DFT results

Within DFT-r2SCAN, CoTi2Zr2 [C2/m] is found to have an absorption of a small sphere in water (400 to 700 nm) of 13 μm²/μm³ and an absorption of a small sphere in water (700 to 1350 nm) of 4.1 μm²/μm³.

Within DFT-r2SCAN, Ru5NbY2Si2 [P4/mbm] is found to have an absorption of a small sphere in water (400 to 700 nm) of 8.2 μm²/μm³ and an absorption of a small sphere in water (700 to 1350 nm) of 3.5 μm²/μm³.

CuIrRhZr [Pmmm] was studied in DFT-r2SCAN, where its absorption of a small sphere in water (400 to 700 nm) equals 7.8 μm²/μm³ and its absorption of a small sphere in water (700 to 1350 nm) equals 4.1 μm²/μm³.

Within DFT-r2SCAN, AlRu5Sc2B2 [P4/mbm] is found to have an absorption of a small sphere in water (400 to 700 nm) of 14 μm²/μm³ and an absorption of a small sphere in water (700 to 1350 nm) of 7.2 μm²/μm³.

GaZn4Ba2 [P21/m] was studied in DFT-r2SCAN, where its absorption of a small sphere in water (400 to 700 nm) equals 19 μm²/μm³ and its absorption of a small sphere in water (700 to 1350 nm) equals 5.6 μm²/μm³.

CuRhMgY [F-43m] was studied in DFT-r2SCAN, where its absorption of a small sphere in water (400 to 700 nm) equals 27 μm²/μm³ and its absorption of a small sphere in water (700 to 1350 nm) equals 5.6 μm²/μm³.

Within DFT-r2SCAN, Pd6Sr2SiB [R-3m] is found to have an absorption of a small sphere in water (400 to 700 nm) of 21 μm²/μm³ and an absorption of a small sphere in water (700 to 1350 nm) of 9.2 μm²/μm³.

Within DFT-r2SCAN, Hf3NiAu2Zn3 [P-62m] is found to have an absorption of a small sphere in water (400 to 700 nm) of 15 μm²/μm³ and an absorption of a small sphere in water (700 to 1350 nm) of 4.8 μm²/μm³.

Cu3Mn [Pm-3m] was studied in DFT-r2SCAN, where its absorption of a small sphere in water (400 to 700 nm) equals 14 μm²/μm³ and its absorption of a small sphere in water (700 to 1350 nm) equals 6.0 μm²/μm³.

Within DFT-r2SCAN, milotaite (PdSbSe) is found to have an absorption of a small sphere in water (400 to 700 nm) of 13 μm²/μm³ and an absorption of a small sphere in water (700 to 1350 nm) of 6.1 μm²/μm³.

Zn3IrSr4 [Pmm2] was studied in DFT-r2SCAN, where its absorption of a small sphere in water (400 to 700 nm) equals 30 μm²/μm³ and its absorption of a small sphere in water (700 to 1350 nm) equals 7.8 μm²/μm³.

Within DFT-r2SCAN, Fe3Ti2Ge2 [R3m] is found to have an absorption of a small sphere in water (400 to 700 nm) of 9.5 μm²/μm³ and an absorption of a small sphere in water (700 to 1350 nm) of 4.0 μm²/μm³.